First-principles data

According to r2SCAN+rVV10, a surface Hf atom (bonded to 4 O and 2 F, and to O of the adsorbate; 1.1 Å below the adsorbate-free surface's top heavy atom) beside intact adsorbed CO2 on fluorinated (001)-oriented m-HfO2 slab with 7.6 bridge-bonded F atoms per nm² (coverage 0.95 per nm²) (remark: one of several forms of this termination; the surface is metastable, as it has a lower form) has a shortest bond length Hf-O of 1.93 Å, a longest bond length Hf-O of 2.21 Å, a shortest bond length Hf-F of 2.10 Å, a longest bond length Hf-F of 2.17 Å and a bond length Hf-O (to the adsorbate) of 2.43 Å.